First-principles data

rhombohedral Sb1 Te1 Y2(11-20) surface [No. 166], 8.6 Å thin film; PBEsol; vacuum work function: 3.54 eV
rhombohedral Mo4 Ta1 Ti1 W2 [No. 166]; r2SCAN; E_form: -0.13 eV per atom
Ca2Zn4InGa3 [C222]; rMS-RPBEl; density of states within about 0.4 eV of the Fermi energy: 0.321 states/eV per atom
tetragonal B1 P1 Se4(100) surface [No. 82], 5.6 Å thin film; r2SCAN; average nearest-neighbor distance: 2.085 Å; height difference between the highest and lowest nuclei in the film: 4.757 Å; shortest interatomic distance d_min: 2.000 Å